The band of the Hf-Cl stretch of Cl bonded to Hf (the lower in wavenumber of 2 such; one mode per cell) at the reacting site after the step O-HfCl3* + N2H4 → O-HfCl2(NHNH2)* + HCl (earlier: HfCl4 binds at O-H and loses Cl as HCl) on α-cristobalite SiO2(101) with 4.9 single silanols per nm² (1.6 nm² cell) was studied in DFT (PBEsol) (remark: not checked against measurements; the product may have lower forms; less sure, as it couples to atoms that were held; rough, from few k-points), where its infrared intensity (per cell, summed over both in-plane directions) equals 170 km/mol.
The band of the Si-H stretch of SiH bonded to Ge and two Si (one mode per cell) at the reacting site after the step SiH4(g) → SiH3* + H* (at two bonded surface atoms (bare Ge and bare Ge)) on otherwise H-passivated (110) surface of Si (1.3 nm² cell) was studied in rev-vdW-DF2 (remark: not checked against measurements; the product may have lower forms), where its infrared intensity (per cell, field normal to the surface) equals 6.1 km/mol.